r2SCAN gives Cr3FeCo8 (Cm) a calculated bandgap of 0.0 eV. r2SCAN predicts that rhombohedral Li$_2$PbMnCl$_6$ (R$\bar{3}$, no. 148) has a calculated bandgap of 3.1 eV.